Computed values

Sr<sub>3</sub>Si<sub>4</sub>As [R-3m]
functional: r2SCAN+rVV10
width of the photon-energy interval showing hyperbolic behaviour: 0.00 eV
CIELAB chroma: 2
lightness L*: 67
red–green coordinate a*: -2
CIE b*: -1
lowest plasma energy ħω_p over all polarisations: 1.13 eV

PtBe [P2<sub>1</sub>3]
functional: r2SCAN
net spin moment: 0.00 μB per atom

Li<sub>2</sub>GeSe<sub>3</sub> [Pmmn]
functional: r2SCAN
net spin moment: 0.00 μB per atom

Rb<sub>2</sub>Bi [Pnma]
functional: r2SCAN
bulk elastic modulus: 11 GPa

W<sub>5</sub>Mo [Cmmm]
functional: r2SCAN+rVV10
average volume per atom: 15.8 Å³ per atom

Pb<sub>4</sub>Ti<sub>3</sub>GeO<sub>12</sub> [I4mm]
functional: r2SCAN
density: 7.78 g/cm^3
energy above the convex hull of competing phases: 26 meV/atom
atomization energy per atom: 5.46 eV atom⁻¹

Tb<sub>2</sub>Fe<sub>17</sub>C(001) slab [C2/m]
functional: r2SCAN
work function: 3.76 eV

Mg3Zr4N7 [I4/mmm]
functional: PBEsol
bulk elastic modulus: 220 GPa